Al3Hf (I4/mmm), free-standing 1.05 nm diameter [100] nanowire, D022 structure, 20 atoms per repeat, as Al15Hf5 by DFT-r2SCAN (remark: not checked against measurements; partly reconstructed from the ideal cut) -> excess energy over the bulk crystal (0 K) 0.779 eV/atom, excess energy per nominal surface area (0 K) 1.93 J/m²
purple gold (Fm-3m), free-standing 3.12 nm thick (111) film, 27 atomic layers, both faces Al-terminated and cut 0.87 Å above the next Au layer by RPBE on rescaled r2SCAN geometries (remark: not checked against measurements) -> excess energy over the bulk crystal (0 K) 0.071 eV/atom, excess energy per nominal surface area (0 K) 0.96 J/m²